Simulation summary

rhombohedral La2Ni6Be11 (R-3m) / r²SCAN / rigidity modulus 56.1 GPa / Young's modulus of elasticity 146 GPa
orthorhombic Ta3B8 (Fmmm) / r²SCAN / rigidity modulus 242 GPa / Young's modulus of elasticity 564 GPa